crystal & space group & functional & calculated energy band gap [eV] & expt. \\
\hline
rock-salt NbC & Fm-3m & r²SCAN+SOC & 0.00 & band gap = 0 eV (NaCl type, a metal, no gap) \\
intermetallic HfNb & Cm & DFT-PBEsol & 0.00 & HfNb (phase not stated): band gap = 0 eV (a metal, no gap) \\